{"compound": "NaAcPb2Se2S2", "space_group": "Imm2", "method": "B3PW91", "remark": "doubtful: it includes the strain energy of another functional's geometry", "enthalpy of mixing ΔH_mix from the I4/mmm end members NaAcPb2S4 and NaAcPb2Se4 [meV atom⁻¹]": 7.132}